compound	space group	case	theory	remark	result
Ga₄CaO₇	C2/c, no. 15	-	HSE06 with spin-orbit coupling where it matters, over all directions	-	mean electron mass 0.38 electron masses
NiHf₄Si	P4/mcc, no. 124	-	DFT-r2SCAN	-	bulk modulus 143 GPa
Ga₈Rh₃Er₃	Immm, no. 71	(123) surface	DFT-r2SCAN	-	surface energy 1.35 J/m²
Fe₉Ta₂Tm	R-3m, no. 166	-	DFT-r2SCAN	-	bulk modulus 169 GPa
Al₂NiDy	Cmcm, no. 63	-	DFT-r2SCAN	-	energy of formation -0.69 eV per atom
Ir₃Fe₁₃	P4/mmm, no. 123	-	DFT-r2SCAN	-	net moment 2.42 μB per atom
TiW8	I4/mmm	-	DFT-r2SCAN	-	energy of the cheapest swap of two unlike atoms -0.14 eV
NiScGe	Pnma, no. 62	element: Ni, temperature: 1200, vacancies: 2	PET-MAD, by classical dynamics	an upper limit	log10 of Ni's tracer diffusion coefficient (or its upper limit) at 1200 K with 2% of its sites empty, in dynamics under a universal potential -8.30 cm²/s
IrUGe₂	Immm, no. 71	-	DFT-r2SCAN	-	largest atomic moment 2.44 μB; magnetisation 0.00 T; size of the spin polarisation at Fermi level 0.00 %; lead of parallel spins over the best other order -42 meV per magnetic atom
Mn4Rh2As3	Amm2	-	DFT-r2SCAN	-	energy of formation -0.47 eV per atom
Mo₂AuTmO₈	Pmmn, no. 59	-	DFT-HSE06	4f levels left out	calculated least direct gap 3.97 eV; calculated band gap with spin-orbit coupling 3.79 eV
ordered Hg₀.₅Cd₀.₅Te	I-42d, no. 122	-	the study of doping limits (r2SCAN, against HSE06's band edges)	-	p-type doping limit above the valence-band top -0.25 eV; n-type doping limit below the conduction-band bottom -0.44 eV
Ba₂GeTe₂Se₂	P2₁/m, no. 11	-	DFT-HSE06	-	calculated least direct gap 1.57 eV
inverse perovskite InSc₃N	-	-	DFT-PBEsol	-	mean surface energy of the equilibrium shape 1.70 J/m²; share of the equilibrium shape on its main form of face 58 %; flatness of the equilibrium shape 1; elongation of the equilibrium shape 1; sphericity of the equilibrium shape 0.93; formation energy of a 5 nm particle -0.999 eV per atom
RbC4N5	P21/c	-	DFT-r2SCAN	-	net moment 0.00 μB per atom
Mg₂Tl₂S₅	P-3m1, no. 164	-	r2SCAN+rVV10	-	calculated band gap 0.94 eV